First-principles data

Task: estimate the r2SCAN + SOC result for CB electrons in Mg2TeSe (#122).
Answer: highest power factor over relaxation time (with a coefficient of at least 100 microvolt per K, 300 K) 1.8 ×10¹⁰ W/(m K² s) and highest power factor over relaxation time (with a coefficient of at least 100 microvolt per K, 600 K) 20 ×10¹⁰ W/(m K² s)

Task: estimate the r²SCAN result for K2ZnSi2O6 (#20) (at 300 K).
Answer: lattice thermal conductivity 1.5 W/(m K), isotopically pure lattice thermal conductivity 1.5 W/(m K), lattice thermal conductivity in 100 nm grains 1.3 W/(m K), lattice thermal diffusivity 0.70 mm²/s, isochoric heat capacity 2.08 MJ/(m³ K) and heat capacity weighted anharmonic linewidth percent of frequency 3.3

Q: What does r2SCAN + SOC give for CB electrons in ScGa3N4 (#8)?
A: The Seebeck coefficient at 300 K (doping 1e+18 per cm³) is -300 μV/K, the Seebeck coefficient at 300 K (doping 1e+19 per cm³) is -126 μV/K and the Seebeck coefficient at 300 K (doping 1e+20 per cm³) is -33 μV/K.

Q: What does r²SCAN give for calcium pyrovanadate (Ca2V2O7) (#2) (remark: without LO-TO splitting)?
A: The highest zone-center phonon frequency is 945 cm-1.